Calculated properties

Cu2IrO5 [Pnna, #52]; r2SCAN meta-GGA; net magnetization: 0.00 μ_B/atom
Al2WO6 [P321, #150]; r2SCAN meta-GGA; calculated E_gap: 3.03 eV
Ti2BC [Cmcm]; r2SCAN meta-GGA; net magnetization: 0.00 μ_B/atom
LaAuRuO4 [Pbcm, #57]; r2SCAN meta-GGA; crystal density: 8.15 g/cm3; formation energy with respect to competing phases: 225 meV per atom; atomization energy per atom: 5.30 eV/atom; total density of states (TDOS) at EF: 0.24 per eV per atom